Simulation summary

1. intermetallic CaLaAl in P63/mmc: r2SCAN number of electrons in occupied 5d states per La atom 2.6, occupied La 5d band centre relative to EF -1.29 eV, number of electrons in occupied 4f states per La atom 0.1, occupied La 4f band centre relative to EF -0.75 eV, number of electrons in occupied 3p states per Al atom 2.6, occupied Al 3p band centre relative to EF -1.08 eV
2. NbFe4In in F-43m: r2SCAN number of electrons in occupied 5p states per In atom 2.7, occupied In 5p band centre relative to EF -3.63 eV
3. rubidium neodymium bismuth sulfide (Rb3NdBi2S6) in C2/m: r²SCAN+rVV10 number of electrons in occupied 3p states per S atom 4.9, centre of gravity of the occupied S 3p states with respect to the top of the valence band -1.56 eV
4. cesium thallium cadmium chloride (Cs3Tl3CdCl8) in R-3m: r²SCAN+rVV10 number of electrons in occupied 5p states per Cs atom 6.0, centre of gravity of the occupied Cs 5p states with respect to the top of the valence band -6.80 eV, number of electrons in occupied 6s states per Tl atom 1.9, centre of gravity of the occupied Tl 6s states with respect to the top of the valence band -3.03 eV, number of electrons in occupied 6p states per Tl atom 0.7, number of electrons in occupied 4d states per Cd atom 10
5. BaY4Te6 in Cmcm: r²SCAN+rVV10 number of electrons in occupied 5p states per Ba atom 6.0, occupied Ba 5p band centre relative to EF -14.37 eV, number of electrons in occupied 4d states per Y atom 2.1, number of electrons in occupied 5s states per Te atom 1.7, occupied Te 5s band centre relative to EF -12.08 eV, number of electrons in occupied 5p states per Te atom 4.7
6. silver tin telluride (Ag2SnTe2) in C2/c: r²SCAN+rVV10 number of electrons in occupied 4d states per Ag atom 9.8, centre of gravity of the occupied Ag 4d states with respect to the top of the valence band -4.85 eV, number of electrons in occupied 5s states per Sn atom 1.9, centre of gravity of the occupied Sn 5s states with respect to the top of the valence band -6.45 eV, number of electrons in occupied 5p states per Sn atom 2.0, number of electrons in occupied 5s states per Te atom 1.8
7. Y3RuIn3Si2 in P-62m: r2SCAN number of electrons in occupied 5p states per In atom 2.1, occupied In 5p band centre relative to EF -3.20 eV, number of electrons in occupied 3p states per Si atom 3.1, occupied Si 3p band centre relative to EF -2.72 eV
8. intermetallic Rh3Cu4 in I4/mmm: r2SCAN number of electrons in occupied 4d states per Rh atom 8.3, occupied Rh 4d band centre relative to EF -2.83 eV, number of electrons in occupied 3d states per Cu atom 9.7, occupied Cu 3d band centre relative to EF -2.75 eV
9. Mn5Si3 in I4mm: r2SCAN number of electrons in occupied 3d states per Mn atom 5.9, occupied Mn 3d band centre relative to EF -2.56 eV, number of electrons in occupied 3p states per Si atom 3.1, occupied Si 3p band centre relative to EF -4.83 eV
10. C8H17N3O4 in P21: r²SCAN+rVV10 number of electrons in occupied 2p states per N atom 3.8, centre of gravity of the occupied N 2p states with respect to the top of the valence band -5.10 eV
11. intermetallic LaYCu4 in Immm: r2SCAN number of electrons in occupied 3d states per Cu atom 9.7, occupied Cu 3d band centre relative to EF -3.24 eV
12. intermetallic Mg4In3Bi in Pmma: r2SCAN number of electrons in occupied 5s states per In atom 1.6, occupied In 5s band centre relative to EF -5.29 eV, number of electrons in occupied 5p states per In atom 2.7, occupied In 5p band centre relative to EF -2.96 eV, number of electrons in occupied 6s states per Bi atom 1.9, occupied Bi 6s band centre relative to EF -11.17 eV